Computed values

Within r²SCAN-D4//ωB97X-D3(BJ), the gas-phase dissociative ionization e⁻ + AlMe3(thf) → AlMe2(thf)⁺ + CH3 + 2 e⁻ (thf: tetrahydrofuran) (remark: not checked against measurements) is found to have a 0 K thermochemical threshold energy of 7.96 eV.
Within DFT-r2SCAN, an In atom (bonded to 5 O; 3.52 Å from the defect) at an O vacancy holding one H (charge +1; as H on metal; the missing O was bonded to 2 In and 1 Ga; nearest metals Ga at 1.9 Å, In at 2.1 Å, In at 2.5 Å, Ga at 3.5 Å and In at 3.5 Å) in amorphous InGaZnO4 (cooled at 270 K/ps) (remark: not checked against measurements; a learned potential made the glass; without the cell's charged background, about 0.2 eV higher per unit of positive charge; with the core hole its sign may differ) is found to have an initial-state ΔBE(In 1s) vs. the In mean in the defect-free film of 0.09 eV and a ΔEB(In 1s, initial state) with respect to the same site in the defect-free cell of 0.11 eV.
Randomly distributed Si vacancies in rhodium monosilicide (Pnma, no. 62) (concentration 6% on the silicon sublattice, 3.0 per 100 sites overall) was studied in DFT-PBEsol, where its typical Si–Si nearest-neighbor distance equals 2.64 angstrom, its typical nearest-neighbor distance from Si to Rh equals 2.40 angstrom and its typical Rh–Rh nearest-neighbor distance equals 2.85 angstrom.
the C-for-Si substitution in the near-interface region of the SiO2/4H-SiC(1-100) stack (in 4H-SiC, d = 2.8 Å from interface 1, site CN = 4 (C)) was studied in HISS (remark: one site in one model; one charge is only metastable; not converged with the cell's size; the same calculation in HSE06 missed its lab check), where its thermodynamic transition level ε(0/-2) relative to the 4H-SiC valence band maximum equals 3.85 eV and its thermodynamic transition level ε(-1/-2) relative to the 4H-SiC valence band maximum equals 3.87 eV.